Simulation summary

We ran rev-vdW-DF2 on F atom adsorbed on Mo(321) at a F precoverage of 5.4 nm⁻² (1.11 nm² cell) and found that its shortest bond from adsorbate F to surface Mo is 2.12 Å.